Calculated properties

AuCaLaPt in Amm2 by r²SCAN (remark: metallic, and in good metals electrons carry most of the heat) => ratio of bulk to shear moduli (K/G) 2.86, longitudinal sound velocity v_L 3.32 km s⁻¹, shear wave velocity 1.62 km s⁻¹, average sound velocity 1.82 km s⁻¹, θ_D 185 K, minimum lattice thermal conductivity κ_min 0.42 W m-1 K-1
melilite-type Ba2Ge2O7Zn by r²SCAN => ratio of bulk to shear moduli (K/G) 2.32, longitudinal sound velocity v_L 5.09 km s⁻¹, shear wave velocity 2.66 km s⁻¹, average sound velocity 2.98 km s⁻¹, θ_D 350 K, minimum lattice thermal conductivity κ_min 0.90 W m-1 K-1